Simulation summary

compound  case  functional  remark  O 1s BE shift (initial state only) vs. mean O BE of the defect-free film [eV]  ΔEB(O 1s, initial state) with respect to the same site in the defect-free cell [eV]
amorphous InGaZnO4 of low density (4.75 g/cm³)  O atom (bonded to 3 Ga; 3.35 Å from the defect) at an O vacancy (charge +2; the missing O was bonded to 1 In, 1 Ga and 1 Zn; nearest metals In at 2.3 Å, Zn at 2.4 Å, Ga at 2.7 Å, Zn at 2.9 Å and Zn at 3.5 Å)  r²SCAN  not checked against measurements; a learned potential made the glass; includes a lasting rearrangement of the glass; without the cell's charged background, about 0.2 eV higher per unit of positive charge; with the core hole its sign may differ  0.37  -0.14